Relaxed structures from a DFT study of randomly placed Ta atoms on W sites in WC (P-6m2); 2.9 per 100 lattice sites, or 6% of the W sites

They can include metastable forms, forms that only their symmetry keeps from distorting, and reference structures, such as a clean host or a free molecule. Many lattices were held, and may come from another functional. Learned potentials proposed many of the starting structures, and made any amorphous part.

A periodic cell (102 C, 6 Ta and 96 W atoms), relaxed in PBEsol with the lattice free:
204
Lattice="8.7129 -0.0028 -8.4952 5.8057 10.0521 5.6638 7.2633 -7.5422 8.4952" pbc="T T T"
W 8.717 -0.005 -5.663
W 10.17 2.508 -5.663
W 11.612 5.021 -5.662
C 11.604 -3.362 -4.274
C 8.729 1.663 -4.269
C 7.262 -0.84 -4.246
C 10.17 -0.837 -4.247
C 11.623 1.674 -4.247
C 10.161 4.189 -4.243
W 10.167 -2.507 -2.832
Ta 13.073 -2.514 -2.832
W 5.809 -0.011 -2.832
W 8.717 -0.007 -2.831
W 11.617 0.004 -2.832
Ta 7.261 2.511 -2.831
W 10.171 2.511 -2.831
W 13.07 2.512 -2.831
W 11.612 5.023 -2.83
W 13.068 7.535 -2.83
C 14.541 -3.361 -1.391
C 8.708 -3.334 -1.389
C 11.598 -3.339 -1.417
C 4.358 -0.845 -1.414
C 7.263 -0.839 -1.414
C 10.168 -0.832 -1.413
C 13.071 -0.816 -1.393
C 5.793 1.661 -1.393
C 8.73 1.665 -1.39
C 11.618 1.678 -1.414
C 14.52 1.678 -1.417
C 7.259 4.206 -1.392
C 10.162 4.187 -1.415
C 13.064 4.186 -1.416
C 11.612 6.698 -1.413
C 14.52 6.698 -1.416
C 13.068 9.21 -1.413
Ta 11.619 -5.033 0
W 14.529 -5.028 0.002
W 7.262 -2.512 0.002
W 10.16 -2.511 0.004
W 13.075 -2.507 0.003
W 15.975 -2.514 0.002
W 2.909 -0.01 0
W 5.809 -0.004 0.002
W 8.718 -0.001 0.003
W 11.62 0.004 0.002
W 14.52 0.002 0.001
W 4.361 2.509 0.001
W 7.261 2.51 0.001
W 10.165 2.508 0.002
W 13.065 2.512 -0.001
W 15.976 2.508 -0.003
W 5.813 5.027 0
W 8.71 5.026 0.001
W 11.612 5.02 -0.001
W 14.518 5.02 -0.002
W 10.161 7.535 0.001
W 13.068 7.536 0
W 15.97 7.534 -0.003
W 11.614 10.046 0.001
C 13.084 -5.883 1.443
C 15.964 -5.882 1.441
C 5.812 -3.354 1.414
C 8.713 -3.352 1.418
C 11.616 -3.335 1.444
C 14.523 -3.35 1.417
C 17.424 -3.337 1.439
C 1.456 -0.841 1.414
C 4.362 -0.839 1.415
C 7.263 -0.838 1.418
C 10.166 -0.834 1.422
C 13.069 -0.83 1.419
C 15.969 -0.837 1.418
C 2.923 1.665 1.439
C 5.81 1.672 1.418
C 8.713 1.673 1.419
C 11.612 1.675 1.417
C 14.518 1.673 1.415
C 17.426 1.671 1.411
C 4.356 4.188 1.418
C 7.262 4.188 1.418
C 10.159 4.184 1.418
C 13.048 4.176 1.393
C 15.984 4.172 1.387
C 8.712 6.697 1.416
C 11.613 6.699 1.417
C 14.516 6.716 1.388
C 10.159 9.209 1.416
W 8.713 -5.035 2.832
W 11.616 -5.034 2.832
W 14.524 -5.038 2.834
W 4.362 -2.515 2.829
W 7.266 -2.517 2.831
W 10.169 -2.511 2.833
W 13.07 -2.507 2.834
W 15.973 -2.509 2.833
W 2.914 0.001 2.831
W 5.812 0.002 2.831
W 8.714 0 2.832
W 11.616 0.002 2.833
W 14.52 0 2.832
W 17.419 -0.003 2.832
W 4.361 2.511 2.832
W 7.262 2.512 2.832
W 10.162 2.51 2.832
W 13.062 2.503 2.832
W 15.97 2.503 2.831
W 18.878 2.508 2.829
W 5.811 5.019 2.833
W 8.713 5.022 2.832
W 11.607 5.022 2.832
Ta 14.516 5.019 2.832
W 17.429 5.014 2.829
W 7.266 7.536 2.832
W 10.163 7.535 2.832
W 13.063 7.539 2.832
W 8.714 10.046 2.831
C 10.164 -5.874 4.246
C 13.056 -5.882 4.227
C 5.829 -3.361 4.217
C 8.718 -3.353 4.246
C 11.617 -3.351 4.249
C 14.52 -3.335 4.228
C 4.36 -0.819 4.223
C 7.264 -0.837 4.248
C 10.165 -0.837 4.247
C 13.067 -0.835 4.249
C 15.969 -0.838 4.25
C 5.81 1.679 4.247
C 8.71 1.675 4.246
C 11.61 1.671 4.249
C 14.515 1.67 4.247
C 4.355 4.189 4.249
C 7.262 4.185 4.248
C 10.16 4.183 4.249
C 15.969 4.156 4.25
C 18.895 4.171 4.224
C 8.715 6.697 4.248
C 11.613 6.699 4.247
C 7.261 9.21 4.247
C 18.859 -0.852 4.272
C 17.425 1.667 4.25
C 20.331 1.685 4.271
C 13.045 4.173 4.27
C 5.823 6.689 4.271
W 5.815 -5.039 5.66
W 8.717 -5.032 5.661
W 11.616 -5.034 5.663
W 7.272 -2.51 5.662
W 10.165 -2.512 5.662
W 13.067 -2.511 5.663
W 15.976 -2.513 5.665
W 5.815 0.007 5.663
W 8.714 0.001 5.663
W 11.616 -0.002 5.663
W 14.519 -0.003 5.664
W 17.423 -0.01 5.666
W 7.261 2.511 5.663
W 10.162 2.509 5.663
W 13.062 2.507 5.665
W 15.972 2.5 5.666
W 18.883 2.5 5.666
W 5.811 5.023 5.664
W 8.713 5.021 5.663
W 11.612 5.019 5.664
W 14.511 5.02 5.666
W 7.263 7.532 5.664
W 10.164 7.535 5.664
W 5.806 10.046 5.666
C 7.251 -5.878 7.055
C 10.183 -5.881 7.057
C 11.618 -3.353 7.077
C 8.717 -3.335 7.056
C 7.262 -0.833 7.076
C 10.162 -0.837 7.077
C 13.07 -0.838 7.078
C 15.971 -0.839 7.082
C 8.711 1.675 7.076
C 11.614 1.673 7.077
C 14.515 1.669 7.08
C 17.424 1.667 7.082
C 7.261 4.186 7.075
C 10.163 4.185 7.075
C 13.062 4.181 7.081
C 15.955 4.172 7.105
C 8.711 6.697 7.075
Ta 8.717 -5.032 8.496
W 10.167 -2.512 8.495
W 8.711 -0.002 8.494
W 11.617 -0.003 8.494
W 14.523 -0.007 8.495
W 10.166 2.511 8.492
W 13.067 2.509 8.494
W 15.968 2.504 8.496
W 8.711 5.02 8.491
W 11.62 5.023 8.492
C 13.086 -0.851 9.889
C 10.146 -0.846 9.888
C 11.617 1.69 9.885
C 14.521 1.669 9.911
C 10.169 4.184 9.905
C 13.07 4.184 9.907
Ta 11.618 -0.005 11.327
W 13.072 2.51 11.325

A periodic cell (102 C, 6 Ta and 96 W atoms), relaxed in PBEsol with the lattice free:
204
Lattice="-5.8057 10.0544 -2.8299 -5.8062 0.0008 11.3233 10.1603 7.5415 5.662" pbc="T T T"
C -4.355 9.238 -1.392
W -0.001 0.003 0.001
W -1.451 2.517 0.002
W -2.898 5.029 0.002
W -4.359 7.541 0
W -1.445 7.537 0.001
W -5.807 10.057 0.001
W -2.904 10.06 0.001
W -1.452 12.573 -0.001
C 0.001 1.679 1.416
C -1.449 4.19 1.417
C 1.45 4.191 1.416
C -2.903 6.701 1.418
C 0.003 6.7 1.415
C -7.259 9.217 1.417
C -4.373 9.21 1.393
C -1.434 9.207 1.392
C 1.452 9.213 1.411
C 0.001 11.731 1.415
C -2.902 11.753 1.392
C 1.449 14.24 1.413
W -1.449 2.514 2.831
W 1.452 2.52 2.83
W -2.9 5.024 2.83
W 0.001 5.028 2.83
W 2.901 5.029 2.831
W -4.359 7.541 2.83
W -1.45 7.534 2.831
W 1.45 7.538 2.83
W 4.352 7.54 2.83
W -5.812 10.058 2.832
Ta -2.902 10.055 2.832
W 0.004 10.052 2.829
W 2.9 10.055 2.831
W -1.447 12.573 2.832
W 1.451 12.571 2.83
W 4.35 12.566 2.831
W 2.9 15.083 2.833
C -2.899 1.674 4.244
C 0 1.679 4.246
C -4.337 4.179 4.223
C -1.449 4.188 4.243
C 1.452 4.193 4.243
C 4.352 4.192 4.245
C -5.808 6.724 4.223
C -2.902 6.701 4.245
C 0 6.702 4.244
C 2.901 6.699 4.247
C -7.259 9.221 4.246
C 1.435 9.203 4.222
C 4.369 9.207 4.222
C -5.806 11.731 4.248
C -0.001 11.732 4.246
C 2.899 11.749 4.224
C 5.808 11.733 4.249
C -1.449 14.245 4.248
C 1.448 14.245 4.248
C 2.903 16.759 4.248
C 5.791 6.691 4.27
C -4.373 9.211 4.271
C -1.436 9.205 4.269
C 7.261 9.236 4.271
C -2.899 11.751 4.271
C 4.335 14.237 4.27
W -2.901 0.001 5.66
W -4.352 2.508 5.66
W -1.454 2.513 5.66
W 1.452 2.52 5.66
Ta -5.805 5.027 5.662
W -2.899 5.025 5.66
W 0 5.027 5.662
W 2.905 5.024 5.661
W 5.803 5.026 5.663
W -7.259 7.544 5.661
W -4.355 7.546 5.664
W -1.448 7.543 5.662
W 1.448 7.536 5.662
W 4.355 7.532 5.664
W 7.258 7.541 5.663
W -8.709 10.059 5.662
W -5.808 10.054 5.664
W -2.903 10.056 5.663
W -0.005 10.053 5.664
Ta 2.902 10.053 5.662
W 5.813 10.058 5.664
W -4.35 12.567 5.665
W -1.452 12.572 5.664
W 1.445 12.573 5.662
W 4.353 12.573 5.664
W 0.001 15.081 5.664
W 2.897 15.08 5.664
C -2.902 1.674 7.076
C -4.338 4.177 7.1
C -1.467 4.177 7.054
C 1.47 4.183 7.055
C -5.803 6.723 7.101
C -2.905 6.705 7.08
C -0.003 6.721 7.056
C 2.905 6.702 7.079
C 5.808 6.7 7.081
C -10.156 9.237 7.055
C -7.255 9.223 7.081
C -4.356 9.22 7.081
C -1.454 9.217 7.08
C 1.431 9.207 7.102
C 4.373 9.206 7.102
C 7.261 9.217 7.081
C -5.805 11.73 7.079
C -2.9 11.731 7.082
C -0.003 11.731 7.078
C 5.809 11.732 7.076
C 2.9 11.751 7.1
C -1.447 14.243 7.08
C 1.451 14.247 7.077
C 4.349 14.248 7.078
W -4.351 2.514 8.493
W -1.453 2.508 8.493
W -5.805 5.026 8.493
W -2.908 5.025 8.494
Ta 0 5.026 8.493
W 2.91 5.029 8.494
W -7.25 7.546 8.495
W -4.357 7.545 8.495
W -1.458 7.545 8.494
W 1.45 7.544 8.495
W 4.36 7.54 8.494
W 7.259 7.54 8.493
W -8.705 10.061 8.494
W -5.805 10.058 8.494
W -2.903 10.055 8.495
W -0.006 10.053 8.495
W 2.898 10.054 8.492
W 5.813 10.05 8.493
W -4.351 12.567 8.495
W -1.45 12.567 8.494
W 1.449 12.57 8.493
W 4.353 12.573 8.493
W -2.895 15.078 8.494
W 0.003 15.083 8.493
W 2.902 15.089 8.492
C -5.804 1.681 9.908
C -2.906 1.678 9.909
C -7.256 4.191 9.912
C -4.356 4.188 9.911
C -1.471 4.179 9.933
C 1.47 4.18 9.932
C -8.69 6.695 9.933
C -5.803 6.703 9.912
C -2.907 6.703 9.909
C -0.003 6.723 9.932
C 2.907 6.705 9.906
C 5.809 6.703 9.908
C -7.254 9.219 9.906
C -4.354 9.218 9.91
C -1.454 9.22 9.909
C 1.446 9.22 9.909
C 4.355 9.214 9.91
C -8.71 11.737 9.908
C -5.808 11.732 9.909
C -2.903 11.73 9.908
C -0.002 11.731 9.908
C 2.884 11.723 9.884
C -4.353 14.241 9.911
C -1.448 14.243 9.905
C 1.451 14.246 9.907
C 0.005 16.76 9.905
W -4.357 2.516 11.324
W -1.457 2.513 11.325
W -5.805 5.027 11.325
W -2.908 5.024 11.325
W -0.005 5.026 11.323
W -4.353 7.539 11.324
W -1.454 7.542 11.324
W 1.45 7.546 11.325
W 4.359 7.538 11.322
W -5.803 10.053 11.323
W -2.904 10.055 11.323
W -0.002 10.061 11.323
W 2.899 10.054 11.322
W -4.356 12.566 11.323
W -1.455 12.569 11.323
W 1.448 12.572 11.323
W -2.902 15.074 11.322
W 0.001 15.084 11.324
C -1.457 4.189 12.74
C -2.905 6.701 12.738
C -0.018 6.695 12.716
C 2.922 6.693 12.714
C -1.454 9.218 12.738
C 1.449 9.238 12.716
C 4.356 9.217 12.738
C -2.906 11.732 12.735
C -0.003 11.731 12.739
C -1.466 14.233 12.716
C 1.468 14.238 12.715
C 2.887 11.723 12.763
W -0.003 5.022 14.154
Ta 1.453 7.541 14.155
W 4.363 7.547 14.153
W -0.003 10.056 14.154
W 2.904 10.061 14.156
W 1.452 12.563 14.157
Ta 0.002 15.083 14.155
C 2.921 6.695 15.594

A periodic cell (102 C, 6 Ta and 96 W atoms), relaxed in PBEsol with the lattice free:
204
Lattice="-7.2589 7.5391 5.6602 -10.1644 -7.5429 -2.8276 1.4485 -7.5415 11.3195" pbc="T T T"
C -10.161 -5.861 -1.418
C -7.261 -5.847 -1.391
W -10.155 -7.547 0.004
W -11.615 -5.022 0.001
W -8.709 -5.028 0.002
W -5.812 -5.028 0.002
W -7.268 -2.517 0
W -4.359 -2.526 -0.002
C -8.707 -8.381 1.421
C -10.146 -5.874 1.399
C -7.261 -5.867 1.419
C -14.519 -3.35 1.416
C -8.715 -3.354 1.417
C -5.817 -3.36 1.417
C -2.919 -3.371 1.388
C -11.613 -3.331 1.393
C -7.283 -0.852 1.392
C -4.362 -0.865 1.413
C -10.165 -0.839 1.413
C -1.427 -0.83 1.412
W -8.708 -10.056 2.835
W -10.161 -7.545 2.834
W -7.258 -7.543 2.833
Ta -11.614 -5.026 2.833
W -8.708 -5.029 2.832
W -5.813 -5.034 2.832
W -13.069 -2.515 2.832
W -10.162 -2.513 2.832
W -7.265 -2.525 2.832
W -4.367 -2.524 2.832
Ta -1.448 -2.52 2.83
Ta -14.517 -0.003 2.831
W -11.61 0.001 2.832
W -8.722 -0.002 2.831
Ta -5.815 -0.005 2.831
W -2.905 0.004 2.831
W -7.266 2.516 2.829
W -4.352 2.519 2.828
C -5.81 -8.379 4.247
C -7.26 -5.871 4.25
C -4.361 -5.869 4.249
C -14.517 -3.354 4.247
C -8.716 -3.356 4.248
C -5.814 -3.36 4.247
C -10.167 -0.841 4.249
C -11.616 1.674 4.245
C -8.714 1.673 4.24
C -2.918 1.672 4.22
C -10.166 4.182 4.242
C -7.256 4.186 4.238
C -10.161 -10.894 4.251
C -11.613 -8.383 4.25
C -8.709 -8.38 4.252
C -13.082 -5.878 4.277
C -10.147 -5.877 4.273
C -2.919 -3.366 4.272
C -11.614 -3.335 4.273
C -15.981 -0.851 4.274
C -7.284 -0.854 4.27
C -4.343 -0.854 4.269
C -13.048 -0.847 4.272
C -1.445 -0.825 4.273
C -5.81 1.696 4.266
W -8.712 -10.053 5.662
W -5.811 -10.054 5.662
W -13.067 -7.544 5.664
W -10.16 -7.545 5.664
W -7.26 -7.543 5.662
W -4.361 -7.543 5.662
W -14.517 -5.03 5.665
W -11.614 -5.03 5.665
W -8.712 -5.034 5.664
W -5.811 -5.034 5.662
W -2.909 -5.031 5.663
W -15.965 -2.517 5.665
W -13.063 -2.514 5.666
W -10.168 -2.515 5.665
W -7.271 -2.521 5.662
W -4.353 -2.522 5.663
W -1.449 -2.518 5.663
W -14.515 -0.003 5.665
W -11.615 -0.005 5.664
W -8.719 -0.01 5.662
W -5.812 -0.004 5.661
W -2.9 -0.009 5.662
W -10.169 2.506 5.659
W -7.254 2.516 5.658
W -4.362 2.519 5.66
W -8.707 5.016 5.657
W -5.805 5.021 5.658
C -8.715 -13.403 7.076
C -10.165 -10.889 7.075
C -7.263 -10.889 7.074
C -11.614 -8.381 7.08
C -8.713 -8.379 7.078
C -5.811 -8.38 7.076
C -2.911 -8.381 7.073
C -13.067 -5.868 7.081
C -10.163 -5.868 7.081
C -7.262 -5.868 7.077
C -4.358 -5.868 7.074
C -1.453 -5.863 7.076
C -14.515 -3.352 7.085
C -11.617 -3.352 7.083
C -8.718 -3.357 7.08
C -5.811 -3.357 7.079
C -2.903 -3.355 7.078
C -7.283 -0.854 7.054
C -4.339 -0.853 7.057
C -13.065 -0.842 7.083
C -10.169 -0.843 7.079
C -11.621 1.671 7.077
C -8.715 1.67 7.079
C -5.808 1.694 7.053
C -7.238 4.176 7.053
W -8.715 -15.078 8.489
W -10.163 -12.561 8.49
W -7.266 -12.563 8.491
W -11.616 -10.053 8.49
W -8.714 -10.055 8.491
W -5.814 -10.055 8.491
W -13.066 -7.546 8.493
W -10.164 -7.542 8.492
W -7.263 -7.543 8.491
W -4.363 -7.546 8.489
W -1.457 -7.542 8.488
W -14.52 -5.026 8.495
W -11.616 -5.029 8.493
W -8.714 -5.03 8.492
W -5.811 -5.031 8.491
W -2.904 -5.025 8.489
W -0.003 -5.023 8.489
W -13.067 -2.515 8.494
W -10.168 -2.518 8.493
W -7.265 -2.524 8.492
W -4.356 -2.521 8.49
W -1.45 -2.513 8.49
W -11.618 -0.003 8.492
W -8.722 -0.004 8.492
Ta -5.811 -0.003 8.491
W -10.169 2.502 8.491
W -7.263 2.507 8.491
C -10.166 -10.886 9.903
C -7.266 -10.891 9.904
C -4.366 -10.893 9.902
C -11.615 -8.379 9.904
C -8.715 -8.38 9.903
C -5.817 -8.383 9.902
C -2.924 -8.393 9.876
C -13.069 -5.864 9.907
C -10.166 -5.866 9.904
C -7.263 -5.867 9.904
C -4.361 -5.863 9.903
C -1.454 -5.845 9.878
C -14.519 -3.352 9.91
C -11.619 -3.354 9.907
C -8.718 -3.356 9.907
C -5.81 -3.355 9.903
C -2.902 -3.349 9.903
C -7.281 -0.851 9.931
C -10.17 -0.843 9.909
C -4.341 -0.848 9.93
C -8.715 1.671 9.906
C -5.804 1.692 9.932
C -7.238 4.181 9.932
W -11.613 -10.051 11.318
W -8.716 -10.052 11.319
W -13.069 -7.542 11.319
W -10.164 -7.543 11.318
W -7.267 -7.546 11.319
W -4.37 -7.543 11.318
Ta -1.452 -7.543 11.319
W -14.519 -5.025 11.321
W -11.619 -5.026 11.32
W -8.716 -5.03 11.32
W -5.812 -5.026 11.318
W -2.91 -5.019 11.317
W -10.169 -2.517 11.321
W -7.268 -2.518 11.322
W -4.353 -2.515 11.32
W -8.717 -0.007 11.323
W -5.809 -0.002 11.322
W -7.255 2.514 11.324
C -14.537 -8.392 12.706
C -11.599 -8.385 12.71
C -10.166 -5.865 12.734
C -7.267 -5.867 12.734
C -13.069 -5.847 12.712
C -4.362 -5.846 12.707
C -11.622 -3.352 12.734
C -8.717 -3.355 12.731
C -5.811 -3.35 12.732
C -2.904 -3.344 12.729
C -7.263 -0.843 12.734
C -4.357 -0.839 12.732
C -5.808 1.677 12.735
C -1.453 -5.842 12.754
W -8.716 -5.031 14.149
W -10.173 -2.52 14.149
W -7.26 -2.52 14.147
W -4.36 -2.514 14.146
W -5.809 -0.007 14.146
W -11.617 -5.026 14.151
C -7.246 -0.852 15.535
